r²SCAN+rVV10 run on As2Se3 (amorphous), reaction As-As + HF → As-F + H-As of one molecule with one As-As bond, at one 2.57 Å bond picked for a low transition state, with the attacked As bonded to 2 Se and 1 As, and the leaving As to 2 Se and 1 As at angles of 93° and 104° to the bond, in the product (remark: a learned potential made the glass) finished: Bader charge on the attacked As atom = 1.00 e, Bader charge q(As) of the leaving atom = 0.61 e, Bader charge of the molecule-derived F = -0.72 e, net atomic charge of the transferred H from Bader analysis = -0.22 e